GW (G₀W₀@PBE) run on tetragonal BaTiO3 (P4mm) finished: calculated VBM–CBM gap = 3.31 eV; vs expt.: band gap 3.3 eV (perovskite, approximate)